When Ga substituting for In (4-fold site) in InBr2 [Pnna] (1 in 16) is calculated with r2SCAN, the substitution energy is -0.03 eV.